Computed values

shorted Hf0.5Zr0.5O2 FeCAP (Pca21 phase, (001) orientation) with RuAl(110) on both sides, 8 cation planes thick, ordered alloy, CsCl-type RuAl strained to fit the film, abrupt single-domain model, polarization counted from cubic fluorite, with 1/2 O added for each outermost cation at its top interface, polarized toward the top interface, at the interface that the polarization points toward / r²SCAN+rVV10 (remark: not checked against measurements; the film reconstructed here) / out-of-plane separation Δz between the film's outermost cations and the electrode's terminating plane 2.62 angstrom / Δz_buckling (first electrode layer) 0.37 angstrom / Bader charge per unit area of the electrode half nearer the interface 4.35 e/nm² / ⟨q_Bader⟩ of the film's outermost O atoms -1.35 e / maximum vertical offset Δz of the film's O from its outermost cations (positive toward the electrode) 1.26 angstrom
ferroelectric o-phase (Pca21) Hf0.5Zr0.5O2 (001) layer between two grounded Mo (110) contacts, 8 cation planes thick, ordered alloy, bcc Mo strained to fit the film, abrupt single-domain model, polarization counted from cubic fluorite, with Zr in place of all the outermost cations at its top interface, polarized away from the top interface, at the interface that the polarization points away from / r²SCAN+rVV10 (remark: not checked against measurements) / out-of-plane separation Δz between the film's outermost cations and the electrode's terminating plane 2.77 angstrom / Δz_buckling (first electrode layer) 0.30 angstrom / Bader charge per unit area of the electrode half nearer the interface 2.83 e/nm² / ⟨q_Bader⟩ of the film's outermost O atoms -1.25 e / maximum vertical offset Δz of the film's O from its outermost cations (positive toward the electrode) 1.37 angstrom